Computed values

With PBEsol+SOC, we obtain for MnPtO3 in #148 a net moment of 0.00 μB per atom.
With DFT (PBEsol), we obtain for MoCo3 in #194 (on the lattice of MoRh3) a net moment of 0.34 μB per atom.
With DFT (PBEsol), we obtain for CaCoPtO6 in #149 (on the lattice of CaIrPtO6) a net moment of 0.32 μB per atom.
Calculations on CuF3 in #12 (-0.8% biaxial strain in the (001) plane) with r²SCAN+rVV10 yield a net moment of 0.50 μB per atom.
Calculations on FeNi4 in #71 (+3% biaxial strain in the (100) plane) with DFT (r2SCAN) yield a net moment of 1.18 μB per atom. As measured, unstrained Ni0.8Fe0.2 (alloy, Fm-3m) has a saturation moment per atom of 1 μB.
Calculations on W2CrSi2C5 in P3m1 (on the lattice of W2HfSi2C5) with DFT (PBEsol) yield a net moment of 0.14 μB per atom.
Calculations on Ni9In2Sb in P-3m1 with hybrid DFT (HSE06) (remark: doubtful: the cell isn't fully relaxed) yield a net moment of 0.42 μB per atom.
With DFT (PBEsol), we obtain for Nd3SrN in Pm-3m a net moment of 2.52 μB per atom.
With HISS, we obtain for PtNi3 in R-3m (+4.5% shear strain between [1-100] and [0001]) (remark: doubtful: the cell isn't fully relaxed) a net moment of 0.83 μB per atom. In the lab, unstrained Ni0.75Pt0.25 (alloy) shows a saturation moment per atom of 0.44 μB.
Calculations on TiVCo2Bi2 in #115 (on the lattice of TiVCo2Sb2) with DFT (PBEsol) yield a net moment of 0.17 μB per atom.
With TPSS, we obtain for Ca2VO4 in #139 (on the lattice of Sr2VO4) a net moment of 0.14 μB per atom.
With DFT (PBEsol), we obtain for Ni3Co2Cu in #164 (on the lattice of Ti3Co2Cu) a net moment of 0.93 μB per atom.